First-principles data

When MnGeSe3 (Cmcm) is calculated with MGGAC, the magnetic moment is 0.7 Bohr magnetons per atom. We ran hybrid DFT (HSE06) on Gd2Pd6In (P-3m1) (ε_[0001] = +1.5%, uniaxial) (remark: doubtful) and found that its density of electronic states g(E) within roughly 0.2 eV on either side of the Fermi level is 0.278 states/eV per atom. We ran PBEsol+DMFT on Fe3Pt12Al (P4/mmm) (+2.25% (001) biaxial strain, out-of-plane dimension fixed) and found that its maximum dynamically screened moment of a d shell in the paramagnetic state is 2.942 μB and its largest instantaneous d-electron local moment is 3.071 μB. When Ti7Ru (I4/mmm) is calculated with MACE-MPA-0 (machine-learned potential), the E_f is -0.1 eV/atom.